First-principles data

Compound & System & Method & Remark & Result \\
\hline
Si(111) with a full layer of H, one on each top Si atom & etch step Cl2(g) → Cl (on a further Si) + Cl (on its neighbour Si), with the surface's Si-Si and Si-Si and Si-H parted (the first reaction of Cl2 near the Si-Si back bond of (*Si)3SiH), surface area of 1.15 nm² per cell & HSE06-D3(BJ)//r²SCAN+rVV10 & r2SCAN+rVV10 missed its lab check on barriers; another bond may react more easily; its electronic state is in doubt & barrier height measured from the adsorbed state 0.84 eV; apparent activation barrier relative to the separated reactants 0.60 eV; reverse activation barrier, E$_{a}$,rev 1.61 eV; overall activation energy, taken as the largest climb from any state to a later one 0.84 eV \\
methylated amorphous SiO2 (a model of SiOCH), with 2.8 Si-CH3 and 1.4 OH per nm², carrying the product of O-H* + MoOF4 → O-MoOF3* + HF & reaction MoOF3* + H2 → MoHOF2* + HF, 1.45 nm² cell & r²SCAN+rVV10 & not checked against measurements; one patch of a glass that a learned potential made; the reference surface relaxed to a lower form; the slab may have a lower form & barrier height measured from the adsorbed state 1.52 eV; ΔE$_{TS}$ (vs. separated reactants) 1.41 eV; energy change of reaction from isolated reactants to adsorbed products 0.63 eV; overall reaction energy, separated reactants to separated products 1.30 eV; reaction energy for desorption of the gaseous product 0.67 eV \\